Computed values

Q: What does r2SCAN+rVV10 give for Cs2HoTmSe4 (space group P2/m)?
A: The shortest Tm–Se distance is 2.84 Å, the shortest Ho–Se distance is 2.86 Å and the shortest Cs–Se distance is 3.55 Å.